InAs [F-43m, No. 216], equitriaxial tensile stress state by HSE06 on r2SCAN geometries (remark: not checked against measurements) => ideal hydrostatic tensile strength (estimated at r2SCAN's peak strain) 8.79 GPa